Computed values

Within DD-RSH-CAM, the F$_{\mathrm{O}}$ defect in ordered Hf$_{0.5}$Zr$_{0.5}$O$_2$ (P$\bar{1}$) (ordered alloy, 2i site coordinated by 1 Hf, 2 Zr and 1 O, mean distance 2.20 Å) (remark: this method missed its lab check on levels) is found to have a PL FWHM (300 K, hole capture, initial charge 0) of 0.64 eV.
The Ni$_{\mathrm{i}}$ defect in monoclinic zirconium oxide was studied in DD-RSH-CAM (remark: a lower state may be missing; this method missed its lab check on levels), where its PL FWHM (300 K, hole capture, initial charge +1) equals 0.68 eV.
Within HSE06, W on C's site in 4H-SiC (P63mc) (on the 2b site with 4 Si neighbours at a mean 1.88 Å) is found to have a PL FWHM (300 K, hole capture, initial charge 0) of 0.35 eV.